DFT results

intermetallic EuCu<sub>5</sub>In [R-3m]
functional: r2SCAN meta-GGA
5s orbital population per In atom (occupied states): 1.2
E<sub>F</sub>-referenced center of mass of the occupied In 5s partial DOS: -5.99 eV
5p orbital population per In atom (occupied states): 2.5
E<sub>F</sub>-referenced center of mass of the occupied In 5p partial DOS: -2.78 eV

GaRhF<sub>6</sub> (gallium rhodium fluoride) [C2/m]
functional: r2SCAN+rVV10
valence band DOS mass: 10 m_0
N<sub>v</sub> at 300 K: 8e+20 cm^-3
energy separation between the two highest valence bands: 0.14 eV

LaCoO3 [R-3c]
functional: r2SCAN+U
electron effective mass in the ab plane: 0.78 m_0
m<sub>e</sub>* along c: 0.83 m_0

LiCuP4O12 [Cc]
functional: r2SCAN meta-GGA
average Bader volume per Li atom: 3.5 Å^3
average Bader volume per Cu atom: 8.4 Å^3
average Bader volume per P atom: 2.9 Å^3
average Bader volume per O atom: 16.1 Å^3

BaSr2Pd9 [R-3m]
functional: r2SCAN meta-GGA
elastic modulus c<sub>11</sub>: 145 GPa
elastic modulus c<sub>12</sub>: 83.0 GPa
elastic modulus c<sub>13</sub>: 73.1 GPa
elastic modulus c<sub>33</sub>: 159 GPa
elastic modulus c<sub>44</sub>: 35.7 GPa
elastic modulus c<sub>14</sub>: 7.2 GPa

intermetallic NiPdAl<sub>2</sub> [P4/mmm]
functional: r2SCAN meta-GGA
interband contribution to ε<sub>2</sub> at 0.5 eV: 5.6
interband contribution to ε<sub>2</sub> at 0.75 eV: 2.3
interband contribution to ε<sub>2</sub> at 1 eV: 1.3
interband contribution to ε<sub>2</sub> at 1.25 eV: 1.1
interband contribution to ε<sub>2</sub> at 1.5 eV: 1.9
interband contribution to ε<sub>2</sub> at 2 eV: 3.9

TlNbOCl4 [Pbca]
functional: r2SCAN+rVV10
zz component of the Tl electric-field-gradient tensor in its principal axis system: 5.06 ×10²¹ V/m²
Tl-site field-gradient asymmetry parameter: 0.91
zz component of the Nb electric-field-gradient tensor in its principal axis system: -15.3 ×10²¹ V/m²
Nb-site field-gradient asymmetry parameter: 0.11
Nb quadrupolar coupling magnitude: 119 MHz
highest nuclear quadrupole resonance frequency of niobium: 19.7 MHz

ordered TiGe<sub>0.25</sub>Si<sub>0.75</sub> [P2<sub>1</sub>/m]
functional: r2SCAN meta-GGA
V/N: 15.0 A^3/atom

intermetallic MgNi<sub>2</sub>Ga<sub>2</sub> [P4/mbm]
functional: r2SCAN meta-GGA
average Bader volume per Mg atom: 6.0 Å^3
average Bader volume per Ni atom: 14.9 Å^3
average Bader volume per Ga atom: 15.8 Å^3

Ti2TaZn [P4/mmm]
functional: r2SCAN meta-GGA
400–700 nm absorption cross section per volume of a sphere in water in the small-particle limit: 14 μm²/μm³
700–1350 nm absorption cross section per volume of a sphere in water in the small-particle limit: 6.2 μm²/μm³

Ca4 F2 Sb3 Sr2 [I4/mmm]
functional: r2SCAN+rVV10
elastic modulus c<sub>11</sub>: 79.4 GPa
elastic modulus c<sub>12</sub>: 33.7 GPa
elastic modulus c<sub>13</sub>: 25.0 GPa
elastic modulus c<sub>33</sub>: 98.2 GPa
elastic modulus c<sub>44</sub>: 26.8 GPa
elastic modulus c<sub>66</sub>: 38.5 GPa

Ag<sub>7</sub>Ge (silver germanide) [Fm-3m]
functional: r2SCAN meta-GGA
formation enthalpy: 0.07 eV per atom

TaNbInC (tantalum niobium indium carbide) [P-6m2]
functional: r2SCAN meta-GGA
average Bader volume per Ta atom: 14.5 Å^3
average Bader volume per Nb atom: 14.4 Å^3
average Bader volume per In atom: 22.5 Å^3
average Bader volume per C atom: 11.3 Å^3

O1 S1 Sb2 Sr5 [P4/mmm]
functional: HSE06 hybrid DFT
calculated E<sub>g</sub>^dir: 1.59 eV
calculated band gap with SOC: 1.39 eV
calculated spin-orbit-corrected direct band-gap energy: 1.39 eV

Pa<sub>3</sub>Pd<sub>2</sub>Si<sub>4</sub> (protactinium palladium silicide) [C2/m]
functional: r2SCAN meta-GGA
6d orbital population per Pa atom (occupied states): 3.2
E<sub>F</sub>-referenced center of mass of the occupied Pa 6d partial DOS: -2.89 eV
5f orbital population per Pa atom (occupied states): 1.5
E<sub>F</sub>-referenced center of mass of the occupied Pa 5f partial DOS: -1.24 eV
4d orbital population per Pd atom (occupied states): 9.1
E<sub>F</sub>-referenced center of mass of the occupied Pd 4d partial DOS: -4.40 eV

RbTa<sub>2</sub>Se<sub>4</sub> (rubidium tantalum selenide) [C2/m]
functional: r2SCAN+rVV10
plasma energy: 1.07 eV
square root of the mean-square Fermi velocity: 2.05 ×10⁵ m/s
product of electrical resistivity ρ and carrier mean free path λ: 104 ×10⁻¹⁶ Ω m²
ω<sub>p</sub>,min: 0.51 eV
highest plasma frequency ω<sub>p</sub> in any direction: 1.63 eV
best-axis ρλ: 54.8 ×10⁻¹⁶ Ω m²